Compound & Space group & System & Theory & Remark & Result \\
\hline
surface obtained by adding 3.6 F atoms per nm² to bare Mo(110) & - & recoil ejection of F from the surface, kick along the outward normal to the F atom, which has 3 F-Mo bonds to the surface and is outermost, 0.84 nm² cell at 0 K & r²SCAN & - & mean length of its F-Mo bonds to the surface (before the kick) 2.25 Å; Bader charge of the kicked F (before the kick) -0.73 e; mean Bader charge of the Mo bonded to it (before the kick) 0.17 e \\
TiC & Fm-3m & Os migration by the vacancy mechanism, on Ti's site, paired with a vacancy of Ti & r²SCAN & - & Bader charge of Os (in the lowest state) 0.61 e; magnetic moment of Os (in the lowest state) 0 μB; relaxation volume (in the lowest state) -2.7 Å³; shortest Os-C distance (in the lowest state) 2.03 Å \\
gallium nitride & - & Be–Mn complex (Be_Ga–Mn_Ga), charge -1, spin 2, about Cs symmetry, nucleus: Mn with 4 N at 1.92 to 2.04 Å, part of the defect and with the most spin & r2SCAN on HSE06 geometries & transition-metal guests' couplings missed their lab check; the orbital term is left out, and may be large & isotropic ⁵⁵Mn hyperfine coupling a -69.9 MHz; axial ⁵⁵Mn hyperfine coupling b (A∥ = a + 2b) -23.8 MHz \\
hydroxylated monoclinic ZrO2(-111), with 4.5 bridging OH per nm² & - & surface O atom (bonded to 3 Zr, and to Hf of the adsorbate; 0.7 Å below the adsorbate-free surface's top heavy atom) beside intact adsorbed HfCp2Cl2, coverage 0.75 per nm² & HSE06 ΔSCF on r2SCAN+rVV10 geometries & its lab check passed, but had no case like this; partly dissociated, with a bond stretched by over 18%; at best metastable, as a reacted form is lower; a bond of the surface opens & core-level O 1s binding energy (from the vacuum level of the adsorbate-free surface, calibrated to one measured line) 534.58 eV; core-level O 1s binding-energy shift (relative to the substrate's own line) -0.05 eV \\
HfO2 & Pca21 & Si on Hf's site, net spin 1 μB at charge -1 and 0 μB at charge -2 & DD-r2SCAN & such values missed their lab check & emission width at 0 K (hole capture at charge -2) 0.62 eV \\
gaseous Zr(NMe2)3(OSiH3) & - & name: tris(dimethylamido)(siloxo)zirconium & binary-encounter-Bethe (BEB) theory on G0W0 levels//ωB97X-D3(BJ) & not checked against measurements & total electron-impact ionization cross section at 10 eV 0.896 Å²; total electron-impact ionization cross section at 12 eV 2.42 Å²; total electron-impact ionization cross section at 15 eV 6.10 Å²; total electron-impact ionization cross section at 20 eV 14.4 Å²; total electron-impact ionization cross section at 30 eV 26.0 Å²; total electron-impact ionization cross section at 50 eV 35.3 Å² \\
cubic germanium & Fd-3m, #227 & Bi dopant on the Ge lattice site at the Shockley partial with 90° between its line and Burgers vector, Burgers vector 1/6⟨112⟩, line along ⟨110⟩, glide plane (111), core structure: glide set, with the double-period reconstruction, one defect per 16.1 Å of line & HSE06 on r2SCAN geometries & the same calculation in r2SCAN missed its lab check in Si; an electronic state is unsure & binding energy to the dislocation (positive if they attract, Fermi level 0.04 eV above the valence band) 0.36 eV; binding energy to the dislocation (positive if they attract, Fermi level 0.61 eV above the valence band) 0.40 eV \\
cassiterite (tin dioxide) & - & Co at the Sn position (Co_Sn), charge +1, spin 1, about C2v symmetry, nucleus: Sn with 6 O at 2.03 to 2.28 Å, 3.92 Å from the atom with the most spin, mean of 2 alike & DD-PBE0 on HSE06 geometries & the ground state is unsure; the isotropic part lacks core polarization & isotropic ¹¹⁹Sn hyperfine coupling a 36.5 MHz; axial ¹¹⁹Sn hyperfine coupling b (A∥ = a + 2b) 2.38 MHz \\
amorphous In-Ga-Zn oxide (In:Ga:Zn = 1:4:1) & - & O atom (bonded to 1 In and 2 Ga; 3.64 Å from the defect) at interstitial H (charge -1; as a hydroxyl; nearest metals Ga at 2.3 Å, Zn at 2.6 Å, Ga at 2.6 Å, In at 2.8 Å and Zn at 2.9 Å) & LAK on r2SCAN geometries & such values missed their lab check; a learned potential made the glass; metals trap two of the electrons, and in HSE06 such forms are almost never as stable as charge +1; includes a lasting rearrangement of the glass & quadrupole coupling C_Q of ¹⁷O 4.03 MHz \\
corundum (alumina) & - & Zr–H complex (Zr_Al–H_i), in its lowest form at each charge & r²SCAN & the supercell may bias an open shell's anisotropy; not checked against measurements & slope of the formation energy with tensile biaxial strain in the (001) plane (charge -1, Fermi level at the valence band top) -600 meV/%; slope of the formation energy with tensile strain under uniaxial stress along [100] (charge -1, Fermi level at the valence band top, minimum over orientations) -218 meV/%; slope of the formation energy with tensile strain under uniaxial stress along [100] (charge -1, Fermi level at the valence band top, maximum over orientations) -204 meV/% \\
amorphous indium gallium zinc oxide with an atomic ratio of In:Ga:Zn = 2:1:2 & - & In atom (bonded to 6 O; to 5 O without the defect; 2.65 Å from the defect) at interstitial H (charge -1; as a hydroxyl; nearest metals In at 2.7 Å, Zn at 2.7 Å, Zn at 2.7 Å, Ga at 2.9 Å and Zn at 3.0 Å) & r²SCAN & not checked against measurements; a learned potential made the glass; metals trap two of the electrons, and in HSE06 such forms are almost never as stable as charge +1; includes a lasting rearrangement of the glass; without the cell's charged background, about 0.2 eV higher per unit of positive charge; with the core hole its sign may differ & initial-state In 1s binding-energy shift (relative to its element's mean in the defect-free film) -0.22 eV; initial-state In 1s binding-energy shift (relative to the same atom without the defect) -0.38 eV \\
substitutional Pt on the Ti site in amorphous TiSi & - & mean over sites & r²SCAN & a learned potential made the glass & Bader charge of Pt -1.50 e; Bader volume of Pt 22.2 Å³; magnetic moment of Pt 0 μB; distance from Pt to its nearest atom 2.44 Å \\